First-principles data

[PET-OMat-S (machine-learned potential)] RhPtNi2 in P4mm, (110) surface, 5.7 Å film: surface formation energy = 2.18 J/m²
[PBEsol] WV2O6 in P42/mnm, Mn substituting for V, 1 in 8: ΔE_sub = 1.78 eV
[r2SCAN] ordered Hf2.5Zr0.5CP in Amm2: mean atomic volume = 16.0 Å³/atom
[WC] Cs2SrMnBr6 in P-3m1: magnetic moment per atom = 0.50 μ_B/atom
[HSE06] CaZn4Al2 in I4/mmm, Ga substituting for Al, 1 in 8: density of states within about 0.4 eV of the Fermi energy = 0.347 states/eV per atom
[r²SCAN+rVV10] ordered WS0.25Te1.75 in Pm, As_Te (site 6 of 7), 1 in 14: unit-cell edge length a = 6.029 Å, cell parameter along the b axis = 3.479 Å, c-axis lattice parameter = 13.97 Å, ⟨d⟩ from the doped site to its 3 NNs = 2.558 Å, ΔV/V (per-atom volumes) = -1.641 %
[PBEsol] Y2VO5 in C2/c, N_O (site 2 of 5), 1 in 20: total spin magnetic moment of the cell = 3 μ_B, largest on-site spin moment = 0.696 μ_B
[HSE06] α-MoO3 in Pnma, Se substituting for O (site 3 of 3), 2.08% Se: theoretical largest eigenvalue gap in the neighborhood of the Fermi level = 2.098 eV, theoretical energy separation between the highest filled and lowest empty states = 2.098 eV [measured: undoped MoO3 (Pnma): optical gap = 3.05 eV]
[LDA] Ge2Si2C in Cm, (010) surface, 3.6 Å film: valence band maximum below the vacuum level = 5.03 eV
[HSE06] Ge2Si in Cmc2_1, (110) surface, 11.8 Å film, hydrogen-capped: valence band maximum below the vacuum level = 4.78 eV
[HSE06] Mg8YZn4 in I4/mmm, Cd_Mg (14-fold site), 1 in 32: ΔE_sub = -0.14 eV
[HSE06] Ta8Pt in I4/mmm, neutral V_Ta (14-fold site), 27-atom cell: density of states within about 0.4 eV of the Fermi energy = 0.639 states/eV per atom
[LDA] Ca2MgO3 in P-3m1, (11-20) surface, 4.9 Å film: valence band maximum below the vacuum level = 3.52 eV
[rev-vdW-DF2] cubic perovskite SrSiO3, Rh_Sr, 1 in 8 (remark: doubtful): theoretical largest eigenvalue gap in the neighborhood of the Fermi level = 1.581 eV
[PBEsol] Mg2MnPd3 in P-3m1, neutral H_i, 36-atom cell (remark: not the ground state): largest displacement of a host atom = 0.147 Å
[PBEsol] double perovskite LiLa2ReO6, (010) surface, 5.7 Å film: valence band maximum below the vacuum level = 4.94 eV
[HSE06] Pd2F5 in P-1, neutral F vacancy (site 5 of 5), 28-atom cell (remark: doubtful: the result may owe much to the strain of another method's geometry): density of states within about 0.4 eV of the Fermi energy = 0.220 states/eV per atom
[BEEF-vdW] FeGe3 in P-1, neutral V_Ge (site 2 of 3), 32-atom cell (remark: doubtful): total spin magnetic moment of the cell = 0.305 μ_B, largest on-site spin moment = 0.203 μ_B
[r²SCAN+D4] KRb5Br6 in Cm: average electronic part of the relative permittivity = 2.430, mean long-wavelength refractive index = 1.559
[rVV10] Sb6Se4Te5 in C2/m, freestanding sheet, 1 layer: energy of cleavage = 0.40 J/m²
[PBEsol] Ba2Ta2O7 in C2/m, neutral Ta vacancy, 33-atom cell: theoretical energy separation between the highest filled and lowest empty states = 1.080 eV
[HSE06] RbGaP in C2/m, (010) surface, 4.0 Å film: theoretical energy gap = 1.13 eV
[HSE06] Ag3Al in C2/c, Pd_Ag (next to 8 Ag and 4 Al), 1 in 24: density of states within about 0.4 eV of the Fermi energy = 0.257 states/eV per atom
[MACE-MPA-0 (machine-learned potential)] MnCdAl4O8 in F-43m: VRH shear modulus G = 67.05 GPa, aggregate Young's modulus Y (VRH) = 178.3 GPa, highest zone-center phonon frequency of the computed cell = 764.2 cm-1, ΔE_mix vs. Fd-3m CdAl2O4 and Fd-3m MnAl2O4 = 13.62 meV atom⁻¹, Poisson's ratio (Hill) = 0.330, polycrystalline longitudinal sound velocity = 7.633 km/s